Computed values

strontium tellurite (P2_1/m, No. 11); DFT-PBEsol (remark: doubtful); calculated minimum direct band gap 1.769 eV